We ran CCSD(T)//ωB97X-D3(BJ) on the insertion reaction SiHCl₃ + SiF₂ → SiHF₂SiCl₃ in the gas phase (remark: the same calculation in ωB97M-V missed its lab check on activation energies) and found that its activation enthalpy at 298 K (from separated reactants, singlet path) is 122.6 kJ/mol.